With PBEsol, we obtain for Si: the Si(001) surface with 2 Cl and 1 O added, structure 88a0de an energy from the start of -0.47 eV.

With PBEsol, we obtain for HfO2: polar orthorhombic HfO2 with 1 N added and 3 O removed, in charge state −1, structure ff2ead an energy from the start of -0.59 eV.